Calculated properties

PBEsol on HSE06 geometries run on wurtzite GaN (P63mc), Li on Ga's site next to Mn on Ga's site, charge +1, spin 1/2, about Cs symmetry, nucleus: Mn with 4 N at 1.72 to 1.83 Å, part of the defect and with the most spin (remark: transition-metal guests' couplings missed their lab check; the ground state is unsure; may not be the lowest state of this charge; may be spin-contaminated; the orbital term is left out, and may be large) finished: A_iso(⁵⁵Mn) = -167 MHz, ⁵⁵Mn anisotropic hyperfine coupling b (A∥ = a + 2b) = -37.7 MHz
HSE run on sinoite (disilicon dinitride oxide), substitutional manganese impurity at the silicon site, charge -1, spin 2, about C1 symmetry, nucleus: Mn with 1 O at 1.81 Å and 3 N at 1.87 to 1.96 Å, part of the defect and with the most spin (remark: transition-metal guests' couplings missed their lab check; the orbital term is left out, and may be large) finished: A_iso(⁵⁵Mn) = -110 MHz, ⁵⁵Mn anisotropic hyperfine coupling b (A∥ = a + 2b) = -23.5 MHz
HSE run on anatase titanium(IV) oxide, substitutional manganese impurity at the titanium site, charge 0, spin 3/2, about D2d symmetry, nucleus: Mn with 6 O at 1.89 to 1.90 Å, part of the defect and with the most spin (remark: transition-metal guests' couplings missed their lab check; the orbital term is left out, and may be large) finished: A_iso(⁵⁵Mn) = -130 MHz, ⁵⁵Mn anisotropic hyperfine coupling b (A∥ = a + 2b) = 0.42 MHz